Computed values

orthorhombic NbWMo₅ (Fmm2, No. 42) was studied in PET-OMAD-S (machine-learned potential), where its softest optical mode frequency at q = 0 (negative if unstable) equals 55.13 cm⁻¹.
monoclinic Hg₂Zn₂SeTe₃ (Pm, No. 6) was studied in Stillinger-Weber (force field), where its softest optical mode frequency at q = 0 (negative if unstable) equals 31.65 cm⁻¹.
Within MACE-MPA-0 (machine-learned potential), Pb2ZrTaO6 (P4/mmm) is found to have a softest optical mode frequency at q = 0 (negative if unstable) of -90.88 cm⁻¹.
rhombohedral PbSnSeTe (R3m, No. 160) (at p = 1 GPa) was studied in PET-OMAD-S (machine-learned potential), where its softest optical mode frequency at q = 0 (negative if unstable) equals 49.92 cm⁻¹.